Computed values

HSE06-D3(BJ)//r2SCAN+rVV10 with a CCSD(T) cluster correction run on (101) face of α-cristobalite SiO2 carrying 4.9 NH2 per nm², etch step (*O)3SiF + HF(g) + NH3(g) → (*O)2SiF2 + *OH + NH3(g) (HF breaking the Si-O back bond, with NH3 as the proton's relay), 1.63 nm² cell (remark: not checked against measurements; a better way to the gas may need less; the surface is metastable, as it has a lower form) finished: desorption energy of the gas-phase product = 0.30 eV